Calculated properties

According to LDA, monoclinic ordered Zr0.5Ti0.5Ni2Te3 [Pm, No. 6] (remark: doubtful: it includes the strain energy of another functional's geometry) has a formation enthalpy of -0.4 eV/atom.